Calculations on CF2CCHC(CF2)OH_ads → CF2CCHC(CF2)O_ads + H_ads on aluminum-terminated theta-phase CuAl2(001) with r²SCAN+rVV10//rev-vdW-DF2 (remark: not checked against measurements) yield a ΔrE for separately adsorbed species of -0.68 eV.

Calculations on an O vacancy near the interface of nitrided SiO2 on Si(001) (5.0 Å into the amorphous SiO2 from interface 1, total charge 0, reaction: Si-Si + H2 → Si-H + H-Si) with hybrid DFT (HSE06) (remark: one path at one site in one model; not checked against measurements) yield a forward barrier height of 2.41 eV, a back-reaction barrier, Eb,rev of 2.26 eV and a reaction energy ΔEr (EFS − EIS) of 0.15 eV.

With DFT (r2SCAN), we obtain for an O atom (neighbours Ga at 1.93 Å (which has 3 O), In at 2.18 Å (6 O), In at 2.18 Å (5 O), In at 2.23 Å (4 O); 2.77 Å from the defect) at an O vacancy holding one H (charge 0; as H on metal; the missing O was bonded to 2 In and 1 Ga; nearest metals Ga at 2.1 Å, Ga at 2.3 Å, In at 2.5 Å, In at 2.7 Å and In at 3.4 Å) in amorphous InGaZnO4 (a-InGaZnO4) (remark: not checked against measurements; a learned potential made the glass; it may ionize in a larger cell; this form is never the stable one in HSE06) an isotropic hyperfine interaction constant of the ¹⁷O nucleus of -82.0 MHz, a ¹⁷O hyperfine tensor eigenvalue closest to zero of -75.0 MHz, a ¹⁷O hyperfine coupling Ayy (intermediate-magnitude principal value) of -75.0 MHz and a largest-magnitude principal value of the ¹⁷O hyperfine tensor of -95.0 MHz.

Calculations on the reaction Al(CH3CH(CH2)CH3)3* + ScCp2Cl* → Al(CH3CH(CH2)CH3)3Cl* + ScCp2* on Al/Sc-terminated Al3Sc(111) with harmonic transition-state theory on rev-vdW-DF2 (remark: this method missed its lab check on barriers; the path may rise further; only an estimate, as no saddle converged) yield a 200 °C forward rate constant per site at unit coverages, log10(k/s⁻¹) of 6.0, a 300 °C forward rate constant per site at unit coverages, log10(k/s⁻¹) of 7.2, a 400 °C forward rate constant per site at unit coverages, log10(k/s⁻¹) of 8.1 and a log₁₀(k_−1/s⁻¹), reverse step, per site with θ = 1 for each reacting adsorbate, T = 300 °C of 11.1.

With ωB97M-V/SMD//B3LYP-D4, we obtain for the aqueous HO2⁻ etch step that breaks the Hf-O bond of the HfO2 model cluster Hf(OH)3-OHf(OH)3 but not the etchant's O-O bond (3 further explicit waters, etchant at 1 mol/L, a path on which the metal first binds the new group) (remark: this method missed its lab check; the metal has fewer neighbors than in many solids, so may react far more easily than its film; the metal may hold too few waters; ωB97M-V's barriers on metals are below measured ones; forms with a further bridge, which can be much lower, were left out) a gas-phase electronic energy component of the Gibbs free energy of activation at 25 °C of 36.7 kJ mol⁻¹, a continuum solvation term of the activation Gibbs energy ΔG‡ at 25 °C of 15.8 kJ mol⁻¹, a zero-point vibrational energy (ZPVE) contribution to the Gibbs energy of activation at 25 °C of 4.1 kJ mol⁻¹, a thermal enthalpy contribution to ΔG‡ at 25 °C of -3.3 kJ mol⁻¹ and a −TΔS contribution to ΔG‡ at 25 °C of 6.8 kJ mol⁻¹.

Calculations on He trapped at a vacancy of Ti in TiN (space group Fm-3m) with RPBE on rescaled r²SCAN geometries (remark: not checked against measurements) yield a common logarithm of the vacancy content per matrix atom that puts half of the He in He–vacancy complexes at 100 °C of -51.7, a common logarithm of the vacancy content per matrix atom that puts half of the He in He–vacancy complexes at 400 °C of -28.8 and a common logarithm of the vacancy content per matrix atom that puts half of the He in He–vacancy complexes at 800 °C of -18.2.

Calculations on a surface N atom (bonded to H and 3 Al; 0.1 Å above the adsorbate-free surface's top heavy atom) beside reacted acetylacetone (enol) (split into C5H7O2 (on Al and N) and H (on N)) on bare AlN (10-10) substrate (coverage 1.08 per nm²) with r²SCAN on r²SCAN+rVV10 geometries (remark: other products may be lower) yield a Q_Bader of N (ground state) of -2.04 e and a N Bader charge (core-hole state, incl. hole charge) of -1.60 e.

Calculations on InCp adsorbed on α-cristobalite SiO2(101) with 4.9 single silanols per nm² (coverage 0.61 per nm², intact) with ωB97M-V//r²SCAN+rVV10 (remark: the same calculation in r2SCAN+rVV10 missed its lab check) yield an adsorption energy, defined as E(adsorbate/surface) − E(surface) − E(free adsorbate) of -0.68 eV.

Calculations on an O atom (bonded to 1 In and 2 Ga at 1.85 to 2.12 Å) in amorphous In-Ga-Zn oxide (In:Ga:Zn = 2:3:1) (defect-free, quenched sample 1) with LAK on r²SCAN geometries (remark: such values missed their lab check; a learned potential made the glass) yield a nuclear quadrupole coupling constant C_Q of ¹⁷O of 4.30 MHz.

Calculations on substitutional Co in Ge with DD-RSH-CAM (remark: an unsure finite-size correction; spin-orbit coupling matters here, and is left out; may be too deep; less sure for a partly filled d or f shell; a charge may not be stable; a less sure level; this method missed its lab check) yield an E(-/2-) - E_VBM of 0.65 eV and an E_CBM - E(-/2-) of 0.07 eV. Experimentally, Ge (Fd-3m) has a defect level above the valence band of 0.25 eV (for Co, double acceptor, first ionization level) and a defect level below the conduction band of 0.3 eV (for Co, double acceptor, A2- state).

With DFT (r2SCAN), we obtain for the hcp Ru(0001) / Y-terminated CrB-type YSi(010) junction (listed from the bottom up, matched at 16:6 surface cells, strained by up to 1.4%, each crystal's close-packed rows turned from the last one's by 23°) (remark: this method missed its lab check; an idealized interface) an interfacial work of adhesion, YSi overlayer on Ru of 2.52 J/m^2.

Calculations on a Si atom (bonded to N and 3 C) of intact adsorbed SiMe3(NMe2) on HfO2 (amorphous, 6.7 surface OH per nm²) (coverage 0.84 per nm²) with r²SCAN ΔSCF on r²SCAN+rVV10 geometries (remark: its lab check passed, but had no case like this; one small patch, and a learned potential made the glass) yield a Si 2p3/2 core ionization energy (relative to the vacuum level of the surface with no adsorbate, calibrated using one experimental peak) of 105.38 eV.

Calculations on a single gas-phase pair of neutral S and Cl atoms (lowest electronic state found, spin-unrestricted) with scalar-relativistic CCSD(T) (remark: unlike r2SCAN's) yield a net number of unpaired electrons at 0.7 Å of 1.

Calculations on the gas-phase ion-pair formation e⁻ + HfCl2(OH) → HfCl(OH)⁺ + Cl⁻ + e⁻ with B2GP-PLYP-D3(BJ)//ωB97X-D3(BJ) (remark: not checked against measurements) yield a thermochemical threshold at 0 K of 8.68 eV.

Calculations on the surface reaction SiI2OCH(CH3)2_ads → CH3CH(CH3)O_ads + SiI2_ads on C54 TiSi2(111), Si termination with r²SCAN+rVV10//rev-vdW-DF2 (remark: the same calculation in rev-vdW-DF2 missed its lab check) yield an energy barrier for the surface reaction from the adsorbed initial state of 0.58 eV.

Calculations on diffusion of the Si vacancy along the (103)[010] symmetric tilt grain boundary in C11b WSi2 with RPBE (remark: not checked against measurements) yield an E_segr vs the same defect in bulk WSi2 (<0 = bound) of -1.44 eV.